DFT results

We ran r²SCAN on kotulskite (PdTe) (space group P63/mmc) and found that its density of states within about 0.4 eV of the Fermi energy is 0.487 states/eV per atom.

We ran r²SCAN on substitutional Pb (PbSn) in β-Sn (x_Pb = 3.12%) and found that its density of states within about 0.4 eV of the Fermi energy is 0.456 states/eV per atom.

We ran r²SCAN on Si on the In site (SiIn) in AgInS2 (space group #156) (substitution level 1/9) and found that its density of states within about 0.4 eV of the Fermi energy is 0.148 states/eV per atom.

We ran PBEsol on TiFe (space group #166) and found that its density of states within about 0.4 eV of the Fermi energy is 0.402 states/eV per atom, its direction-averaged Drude plasma frequency is 3.803 eV, its bare in-plane plasma frequency ω_p,ab is 3.814 eV, its free-carrier plasma energy in the c direction is 3.782 eV, its directionally averaged resistivity–mean free path product is 19.37 10⁻¹⁶ Ω m² and its (ρλ)_ab is 19.25 10⁻¹⁶ Ω m².

When Sr3CuFe2O6 (space group #123) is calculated with revPBE, the density of states within about 0.4 eV of the Fermi energy is 0.394 states/eV per atom, the spin polarization near the Fermi level is -63.70 % and the largest local spin magnetic moment μ_spin is 2.914 Bohr magnetons.

We ran rev-vdW-DF2 on Mn2P2As3BrCl2 (space group #8) and found that its density of states within about 0.4 eV of the Fermi energy is 0.243 states/eV per atom, its spin polarization near the Fermi level is 12.10 %, its largest local spin magnetic moment μ_spin is 3.977 Bohr magnetons and its ΔH_mix relative to Mn2P2As3Cl3 (P31m) and Mn2P2As3Br3 (P31m) is 0.803 meV per atom.

When the neutral Bi vacancy (VBi) (next to 3 Ga and 1 In) in InGa2SbBi2 (space group #156) (supercell of 24 atoms) is calculated with PBEsol, the density of states within about 0.4 eV of the Fermi energy is 0.246 states/eV per atom.

When TaWMoN3 (space group P3m1) is calculated with PBE, the density of states within about 0.4 eV of the Fermi energy is 0.469 states/eV per atom.

When NbMoS2Se2 (space group P-6m2) is calculated with optB88-vdW (remark: doubtful), the density of states within about 0.4 eV of the Fermi energy is 0.429 states/eV per atom.

We ran r²SCAN on Heusler LiAg2Sn (space group Fm-3m) and found that its density of states within about 0.4 eV of the Fermi energy is 0.232 states/eV per atom.

We ran PBEsol on W substituting for Hf in B2 HfCo (space group Pm-3m) (1 in 16) (remark: not the ground state) and found that its density of states within about 0.4 eV of the Fermi energy is 0.985 states/eV per atom, its spin polarization near the Fermi level is -7.67 % and its largest local spin magnetic moment μ_spin is 0.754 Bohr magnetons.

When Ni on the Mn site (NiMn) in MnZn (space group #221) (x_Ni = 25%) is calculated with PBE, the density of states within about 0.4 eV of the Fermi energy is 0.548 states/eV per atom, the spin polarization near the Fermi level is -40.56 %, the total magnetization of the cell is 8.099 Bohr magnetons and the largest local spin magnetic moment μ_spin is 2.671 Bohr magnetons.